## initially bare Al(100), after adsorbing 9.4 I per nm², 1.27 nm² cell
r2SCAN+rVV10 results
remark: a rebuilt layer, which a real surface needn't reach; from a provisional projection
avg. ICOHP (Al–Al back bonds, intact), before modification, surface Al binding 1 added I: -1.94 eV
mean ICOHP of the intact Al–Al back bonds after modification, for surface Al bonded to 1 added I: -2.07 eV

## hydroxylated α-Al2O3(1-102), with 4.1 terminal OH and 4.1 bridging OH per nm², after adsorbing 3.3 HCl per nm², 1.22 nm² slab cell
r2SCAN+rVV10 results
remark: from a provisional projection; the starting surface has a lower form
ICOHP_avg,before of retained O–Al back bonds for surface O that ends up bonded to 1 added H: -5.54 eV
final-state average ICOHP of the unbroken back bonds to Al of surface O atoms having 1 added H neighbours: -4.03 eV